First-principles data

cubic CsPbBr3 (space group Pm-3m, No. 221), (111) biaxial strain, ε = -1%
functional: HSE06
calculated minimum direct band gap: 2.282 eV

CaGaN (space group P4/nmm)
functional: LDA
N(E) within ~0.2 eV of EF: 0.142 states/eV per atom